Calculated properties

compound, space group, system, method, ionization potential [eV]
Na₄UO₅ (001) surface, "I4/m, #87", 6.9-Å-thick slab, HISS+SOC, 5.11